Formula; Space group; Case; Functional; Remark; Formation energy E_f [eV]
CsSr2AsCl2; P-6m2; neutral As vacancy, 24-atom cell, from the pure elements; MACE-MPA-0 (machine-learned potential); -; 3.1
Pt2Al3; P-3m1, no. 164; neutral Al vacancy (V_Al) (11-fold site), 30-atom cell, Pt-rich; TPSS; doubtful: it includes the strain energy of another functional's geometry; 1.2
GaAl3N4; Cm; neutral N vacancy (site 2 of 4), under -2.25% of biaxial strain in the (001) plane ({10-11} on the underlying hexagonal axes), 32-atom cell, from the pure elements; SevenNet-0 (machine-learned potential); -; 5.4
Zr2GeSiO8; I-4, no. 82; neutral Si on the Zr site (Si_Zr) (site 1 of 2), 24-atom cell, from the pure elements; DFT-PBE; -; 6.4
ordered Ge0.7Si0.3; R3m, no. 160; neutral Si vacancy (V_Si) (site 2 of 3), 30-atom cell, Si-rich; SevenNet-l3i5 (machine-learned potential); -; 2.1
beta-NaFeO2-type LISe; -; neutral Li on the In site (Li_In), 32-atom cell, from the pure elements; PET-OMat-S+D3(BJ) (machine-learned potential); -; 1.9
Hf2CN; R-3m, no. 166; neutral N vacancy (V_N), 28-atom cell, from the pure elements; MACE-MPA-0 (machine-learned potential); -; 3.6
GaAlAsSb; R3m, no. 160; neutral As vacancy (V_As), 28-atom cell, from the pure elements; DFT-PBE; doubtful: it includes the strain energy of another functional's geometry; 2.9
MoReS3Se; P3m1; neutral Mo-on-Re antisite, 24-atom cell, from the pure elements; optB88-vdW; doubtful: it includes the strain energy of another functional's geometry; -2.1
Ge6S3Se2Te; P3m1, no. 156; neutral Se vacancy (V_Se) (site 1 of 2), 36-atom cell, from the pure elements; SevenNet-0 (machine-learned potential); doubtful: it relaxed to a cell whose proportions differ from the given one's by over 8%; 1.5
gallium monophosphide; -; neutral P vacancy (V_P), 32-atom cell, P-rich; SCAN; doubtful: it includes the strain energy of another functional's geometry; 3.9
ScIn2AlN4; C2/m, no. 12; neutral Sc vacancy (V_Sc), 32-atom cell, from the pure elements; DFT-r2SCAN; doubtful: it includes the strain energy of another functional's geometry; 9.2
W3Ge2Si4; Fmm2, no. 42; neutral Ge vacancy (V_Ge), 27-atom cell, from the pure elements; PET-OMAD-S (machine-learned potential); -; 1.7
HfZrCN; R-3m, no. 166; neutral C on the N site (C_N) (next to 6 Hf), 32-atom cell, from the pure elements; DFT-PBEsol; -; 1.9
silver(I) nitrite; Imm2, no. 44; neutral Ag vacancy (V_Ag), 32-atom cell, from the pure elements; DFT (LDA); doubtful: it includes the strain energy of another functional's geometry; 0.8
YCoGa5; P4/mmm; neutral Ga vacancy (12-fold site), 28-atom cell, from the pure elements; DFT-PBE; -; 1.2